Computed values

SbTe$_{3}$ (space group P4/mmm, no. 123) | r2SCAN+rVV10 | average Bader volume per Sb atom: 29.3 Å3 | average Bader volume per Te atom: 32.0 Å3
CoPtTaO$_{6}$ (space group P4$_{2}$nm, no. 102) | r2SCAN + spin-orbit coupling | energy separation of the spin-split valence bands: 63 meV | spin-splitting energy ΔE (CB): 0.00 meV
C$_{7}$H$_{6}$FNO (space group P2$_{1}$/c, no. 14) | r2SCAN+rVV10 shifted to the HSE06 gap | refractive index at 589 nm in a direction 33° from the a axis: 1.56 | refractive index along the b axis at 589 nm: 1.87 | principal index of refraction at λ = 589 nm with vibration direction 35° from c: 1.89
TlLaCdBr$_{6}$ (space group P-31c, no. 163) | r2SCAN+rVV10 | E$_{f}$: -1.51 eV per atom
Y$_{2}$Ga$_{3}$Sn (space group Pmm2, no. 25) | r²SCAN | interband ε$_{2}$ at 3 eV: 14 | interband ε$_{2}$ at 5 eV: 8.0
Hf$_{2}$FeAs$_{2}$ (space group P6$_{3}$/mmc, no. 194) | r²SCAN | E$_{f}$: -0.75 eV per atom
Mg$_{6}$Ir$_{2}$Pd (space group P-3m1, no. 164) | r²SCAN | DOS at the Fermi level (SOC included): 0.23 per eV per atom
HfIr2Al3 (space group Pmc21) | r²SCAN | free-carrier plasma frequency: 3.11 eV | v$_{F}$,rms: 4.30 ×10⁵ m/s | product of resistivity and mean free path: 23.3 ×10⁻¹⁶ Ω m² | lowest plasma frequency ω$_{p}$: 2.78 eV | maximum plasma frequency: 3.62 eV | resistivity–mean free path product along the best axis: 17.4 ×10⁻¹⁶ Ω m²